{"formula": "beta-Nb₂N (11-21)", "xc": "r2SCAN meta-GGA", "work function Φ [eV]": 4.08}